Calculated properties

Zn6Ni4Si2H (Fd-3m, no. 227) was studied in DFT (r2SCAN), where its formation energy from the elements equals -0.22 eV per atom.
Within r²SCAN+rVV10, LaBiO2Te (I4mm) is found to have a total magnetic moment per atom of 0.00 μ_B/atom.
Within hybrid DFT (HSE06), Mo8IrSc7O32 (C2/m, no. 12) is found to have a formation energy from the elements of -2.46 eV per atom.
Within DFT (r2SCAN), In2Hf3N2 (P-3m1, no. 164) is found to have a density of 11.39 g cm⁻³, an E_coh per atom of 5.94 eV per atom and an electronic DOS g(EF) of 0.40 per eV per atom.
InPdTe4 (Cmcm, no. 63) was studied in r²SCAN+rVV10, where its total magnetic moment per atom equals 0.00 μ_B/atom.
Within the study of adsorption in HSE06+D4 (starting from r²SCAN+rVV10's structures), ordered GaSb0.5As0.5 (100) (Pna21, no. 33) is found to have an oxygen adsorption energy E_ads at the HSE06-D4 level of 1.07 eV, a sulfur adsorption energy E_ads at the HSE06-D4 level of -0.26 eV and a HSE06+D4 adsorption energy difference (O minus S) of 1.33 eV.
Within DFT (r2SCAN), PdRhSi (F-43m, no. 216) is found to have a bulk modulus B of 203 GPa.
Within hybrid DFT (HSE06), WEu4O7 (P21, no. 4) is found to have a formation energy from the elements of -2.72 eV per atom.
Within DFT (r2SCAN), the H_i defect in RhSb (Pnma, no. 62) is found to have a single-atom hydrogen binding energy in the host of -0.98 eV, a ΔV_rel(H_i) of 5.0 Å3 and a M_tot(host cell + one H atom) − M_tot(host cell) of 0.00 μ_B.
Within DFT (r2SCAN), Ti2Ba2Si2O (I4/mmm, no. 139) is found to have a cell volume per atom of 26.0 A^3/atom.
ordered NiAs0.5P0.5 (001) (P21/c, no. 14) (slab: large) was studied in learned potential, on a structure that it relaxed and DFT didn't, where its H adsorption energy from a machine-learned potential (geometry optimized with that potential, not DFT) equals -0.22 eV, its S adsorption energy from a machine-learned potential (geometry optimized with that potential, not DFT) equals -0.30 eV and its hydrogen adsorption energy minus sulfur adsorption energy from a machine-learning force field (MLFF), on an MLFF-optimised structure not optimised by DFT equals 0.08 eV.
Within DFT (r2SCAN), In14MnMgLiAs16 (10-1) (C2, no. 5) is found to have a surface energy of 0.59 J/m2.
InAg3F6 (P21/c, no. 14) was studied in r²SCAN+rVV10, where its density equals 6.40 g cm⁻³, its formation energy with respect to competing phases equals 26 meV per atom and its E_coh per atom equals 3.58 eV per atom.
The (010) surface of BaPbS2 (P21/c) was studied in DFT (r2SCAN), where its surface energy equals 0.24 J/m2.
ZnBa3O4 (R-3c, no. 167) was studied in evGW0 from r²SCAN, where its Eg^dir (evGW₀) equals 4.14 eV.
Within r²SCAN+U, VAl3O6 (001) (C2, no. 5) is found to have a surface energy of 1.70 J/m2.
Within DFT (r2SCAN), the (110) surface of Ca2Bi2O7 (Fd-3m) is found to have a surface energy of 1.00 J/m2.
Within a fit to the RPA's screening (on r²SCAN's bands), SiSe2 (I-42d, no. 122) is found to have an inverse range of the dielectric screening of 1.20 Å⁻¹.
alpha-NaFeO2 (R-3m) was studied in r²SCAN+U+rVV10, where its formation energy from the elements equals -1.80 eV per atom. Experiment gives it a formation enthalpy of -698 kJ/mol, or -1.81 eV/atom (trigonal, 298 K).
Within r²SCAN+rVV10, GaInS3 (P31c, no. 159) is found to have a sliding energy barrier of 0.46 meV/Å².
Within DFT (r2SCAN), LiAgO (I4/mmm) is found to have a formation energy from the elements of -1.12 eV per atom.
Ca14NaB5N15 (P4/m, no. 83) was studied in DFT (r2SCAN), where its bulk modulus B equals 85 GPa.
ordered CuGaGe0.5Si0.5S4 (C2, no. 5) was studied in hybrid DFT (HSE06), where its cell volume per atom equals 20.1 A^3/atom.
Within DFT (r2SCAN), Al3Ti (116) (I4/mmm, no. 139) is found to have a surface energy of 1.67 J/m2.